Computed values

Q: What does PBE give for ReK₂Cl₃Br₃ (R3m) (+3% [0001]/[11̄00] shear strain)?
A: The maximum spin magnetic moment on a single atom is 2.203 μ_B, the elastic strain energy is 0.513 meV/atom and the τ_shear is 0.178 GPa.

Q: What does MACE-MPA-0 (machine-learned potential) give for PbSrHfTiO6 (F-43m)?
A: The lowest zone-center optical phonon frequency (negative if imaginary) is -122.5 cm^-1.